DFT results

monoclinic Y₂Cr₄Co₃C₃ (C2/c, No. 15) / r2SCAN meta-GGA / yttrium 4d occupation number per atom 2.2 / Y 4d-band center vs. E_F (occupied states) -2.83 eV / chromium 3d occupation number per atom 5.0 / Cr 3d-band center vs. E_F (occupied states) -2.31 eV / cobalt 3d occupation number per atom 7.7 / Co 3d-band center vs. E_F (occupied states) -2.49 eV
orthorhombic Y₆Fe₂Bi (Immm, No. 71) / r2SCAN meta-GGA / yttrium 4d occupation number per atom 2.1 / Y 4d-band center vs. E_F (occupied states) -1.48 eV / iron 3d occupation number per atom 6.8 / Fe 3d-band center vs. E_F (occupied states) -2.25 eV / bismuth 6s occupation number per atom 1.6 / Bi 6s-band center vs. E_F (occupied states) -11.48 eV